Calculated properties

compound	space group	case	method	remark	result
cubic NbCr intermetallic	Pm-3m	-	rVV10	-	density of states within about 0.2 eV of the Fermi level 0.926 states/eV per atom; mean Fermi velocity 5.177 10⁵ m/s; shear modulus (Hill average) 61.05 GPa; Young's modulus (Hill average) 166.5 GPa; elastic constant C11 345.6 GPa; elastic constant C12 133.2 GPa
ScCl	R-3m	sheet, 2 layers	rVV10	-	density of states within about 0.2 eV of the Fermi level 1.851 states/eV per atom
TiTaB3	Cmcm	(001) surface, 6.1 Å film	r2SCAN	-	density of states within about 0.2 eV of the Fermi level 0.389 states/eV per atom
orthorhombic Nb₂IrPdSi₂ (niobium iridium palladium silicide)	Pmc2₁	(010) face, slab thickness = 14.6 Å	r2SCAN+D3(BJ)-ATM	-	density of states within about 0.2 eV of the Fermi level 0.653 states/eV per atom
monoclinic V₂MoTe₆ (vanadium molybdenum telluride)	C2/m	-	r2SCAN+rVV10	-	density of states within about 0.2 eV of the Fermi level 0.347 states/eV per atom
cubic NbRuNiAl intermetallic	F-43m	(110) face, slab thickness = 10.7 Å	SG4	-	density of states within about 0.2 eV of the Fermi level 0.887 states/eV per atom
Zr4AgZn	P4/mmm	(110) surface, 9.2 Å film	r2SCAN	-	density of states within about 0.2 eV of the Fermi level 1.085 states/eV per atom
hexagonal ZrZn₃ intermetallic	P6₃/mmc	(0001) face, slab thickness = 6.5 Å	r2SCAN+SOC	doubtful	density of states within about 0.2 eV of the Fermi level 0.571 states/eV per atom
InBi3Te4	I4/mmm	(100) surface, 16.0 Å film	PBEsol	doubtful	density of states within about 0.2 eV of the Fermi level 0.542 states/eV per atom
RuSnSe (ruthenium tin selenide)	-	(010) surface slab, thickness: approx. 9 Å, indexing: ordered cell, substitution: Te for outermost Se	r2SCAN	-	density of states within about 0.2 eV of the Fermi level 0.601 states/eV per atom
Ti5CN4	I4/mmm	(110) surface, 4.2 Å film	HSE06	-	density of states within about 0.2 eV of the Fermi level 0.348 states/eV per atom
orthorhombic Sr₃Zn₂Sn₂ intermetallic	Immm	-	r2SCAN	-	density of states within about 0.2 eV of the Fermi level 0.407 states/eV per atom
Fe₂Ge (iron germanide)	-	(10-10) surface slab, approximately 11 Å thick	HSE06	-	density of states within about 0.2 eV of the Fermi level 0.303 states/eV per atom; spin polarisation near the Fermi level -14.91 %; largest spin moment on one atom 3.108 μB
orthorhombic Cu₃SbTe₄	Pmn2₁	(010) face, slab thickness = 14.6 Å	LDA	-	density of states within about 0.2 eV of the Fermi level 0.566 states/eV per atom
C49 zirconium disilicide	-	(100) face, slab thickness = 7.3 Å	HSE12s	-	density of states within about 0.2 eV of the Fermi level 0.604 states/eV per atom
tetragonal Ta₂Pt intermetallic	I4/mcm	(101) face, slab thickness = 12.0 Å	mTASK	-	density of states within about 0.2 eV of the Fermi level 0.779 states/eV per atom
tetragonal Ti₂Nb₅Mo intermetallic	I4/mmm	(100) face, slab thickness = 11.4 Å	SOGGA	-	density of states within about 0.2 eV of the Fermi level 1.573 states/eV per atom
tetragonal YFe₂Ge₂ (yttrium iron germanide)	I4/mmm	(100) face, slab thickness = 3.9 Å	r2SCAN	-	density of states within about 0.2 eV of the Fermi level 0.604 states/eV per atom; spin polarisation near the Fermi level 2.72 %; largest spin moment on one atom 2.381 μB
cubic TaMo₃ intermetallic	Fm-3m	(110) face, slab thickness = 6.7 Å	PBEsol	-	density of states within about 0.2 eV of the Fermi level 1.081 states/eV per atom
tetragonal Zr₃S (zirconium sulfide)	I-4	(110) face, slab thickness = 15.2 Å	PBEsol	-	density of states within about 0.2 eV of the Fermi level 0.920 states/eV per atom
tetragonal CoPtNi₃Al₃ intermetallic	P4mm	(110) face, slab thickness = 6.0 Å	r2SCAN+rVV10	-	density of states within about 0.2 eV of the Fermi level 0.730 states/eV per atom
HfAgZn	P-6m2	-	HSE06	-	density of states within about 0.2 eV of the Fermi level 0.455 states/eV per atom; mean Fermi velocity 5.769 10⁵ m/s
monoclinic La₈Al₂Ge (lanthanum aluminum germanide)	C2/m	(010) face, slab thickness = 7.8 Å	PBEsol	-	density of states within about 0.2 eV of the Fermi level 1.292 states/eV per atom
Ag4SnSe5	I4/m	-	BEEF-vdW	-	density of states within about 0.2 eV of the Fermi level 0.395 states/eV per atom